Within r²SCAN+rVV10, Cu2ZnSnTe2S2 (C2) is found to have a formation enthalpy of -0.38 eV/atom.
Within r²SCAN, RhPd3Si8 (Pm-3m) is found to have a magnetic moment of 0.00 μ_B/atom.
Ba2Sr2Au3 intermetallic (I213, cubic) was studied in r²SCAN, where its shear modulus of elasticity equals 9 GPa and its elastic modulus (E) equals 25 GPa.
Within r²SCAN, the (01-11) surface of CoZnSb2 (P-3m1) (no spin) is found to have a surface formation energy of 0.83 J/m^2.
Within r²SCAN, lutetium magnesium chromium sulfide (LuMgCrS4) (Imma, orthorhombic) is found to have a bulk elastic modulus of 75 GPa.
The (1 1 0) facet of cobalt aluminum silicide (Co5Al4Si) (P4/mmm, tetragonal) was studied in RPBE, where its DFT (RPBE) adsorption energy for O* equals -0.42 eV, its DFT (RPBE) adsorption energy for C* equals 1.68 eV and its RPBE adsorption energy difference E_ads(C) − E_ads(O) equals 2.103 eV.
Within r²SCAN, the (110) surface of Ca2MnSi2O7 (P-421m) is found to have a surface formation energy of 1.11 J/m^2.
Within PET-MAD corrected by r²SCAN, tantalum ruthenium boride (Ta3Ru5B2) (P4/mbm, tetragonal) (temperature: 1600) is found to have a max(αa, αb, αc) − min(αa, αb, αc) for 300–1600 K (MD, DFT-corrected potential) of 13.6 ×10⁻⁶ K⁻¹.
Within HSE06, strontium magnesium arsenide (SrMg2As2) (P-3m1, trigonal) is found to have a valence band complexity factor Nv*K* from HSE06 of 1.6, a HSE06 hole effective mass along the lightest direction of 0.58 m0, a maximum effective mass of holes over all directions with the HSE06 hybrid functional of 0.61 m0, a HSE06 minimum direct VB1–VB2 splitting near the VBM of 0.01 eV, an assured hole Fermi surface complexity factor (HSE06) of 1.6 and an assured m*_DOS,h (HSE06) of 0.81 m0.
SrAcRh intermetallic (Pnma, orthorhombic) was studied in r²SCAN, where its bulk elastic modulus equals 35 GPa.
Within r²SCAN, the (1 1 0) facet of LiTi2Ir3 intermetallic (P4/mmm, tetragonal) is found to have a workfunction of 4.45 eV.
Mn(P) in tetragonal CdP2 was studied in r²SCAN, against HSE06's band edges, where its donor ionization energy equals 1.62 eV, its acceptor charge transition level referenced to the VBM equals 1.40 eV and its energy separation between the deepest defect level and the nearest band edge equals 0.74 eV.
calcium aluminum oxide (Ca4Al6O13) (I-43m, cubic) was studied in a search for hops corrected in HSE06 (with a learned potential, which alone relaxed some or all structures), where its Em (Cu_i, lowest-barrier path, HSE06) equals 1.535 eV.
Ba24Pt3Ti20SnO72 (P3m1, trigonal) was studied in r²SCAN, where its magnetic moment equals 0.00 μ_B/atom.
Within r²SCAN, lanthanum zirconium nitride (LaZr4N5) (I4/m, tetragonal) is found to have a bulk elastic modulus of 220 GPa.
tantalum niobium carbide (Ta4NbC4) (I4/m, tetragonal) was studied in r²SCAN, where its magnetic moment equals 0.00 μ_B/atom.
Within r²SCAN, the (11-21) facet of zirconium tantalum boride (Zr2TaB6) (P6/mmm, hexagonal) (remark: on (11−21), with the saddle 0.16 eV below the gas) is found to have a dissociative adsorption barrier of gas-phase H2 (r2SCAN) of 0 eV.
Y2(CN2)NBr (Cmmm, orthorhombic) was studied in r²SCAN+rVV10, where its cell volume per atom equals 15.9 Å^3/atom.
Within r²SCAN+rVV10, Ni4Cu5 (P-3m1) is found to have a shear modulus of elasticity of 79 GPa and an elastic modulus (E) of 208 GPa.
Within r²SCAN+rVV10, dysprosium bismuth bromide (DyBiBr6) (R3, rhombohedral) is found to have a formation enthalpy of -1.47 eV/atom.
Ti3AuO (Pm-3m) was studied in PBEsol (remark: the magnetic order is undecided), where its magnetic moment equals 0.17 μ_B/atom.
Within r²SCAN, Mn4FeSi3 (P-31m) is found to have a density of 6.00 g/cm^3, an energy above the lowest-energy combination of other phases of -10 meV atom⁻¹, an atomisation energy per atom of 4.33 eV/atom and a density of states at the Fermi level of 0.43 per eV per atom.
CuGeON (Pmc21) was studied in r²SCAN+rVV10, where its formation enthalpy equals -0.66 eV/atom.
AgAlSeS (Cc, monoclinic) was studied in r²SCAN+rVV10, where its density equals 4.53 g/cm^3, its energy above the lowest-energy combination of other phases equals 3 meV atom⁻¹ and its atomisation energy per atom equals 3.98 eV/atom.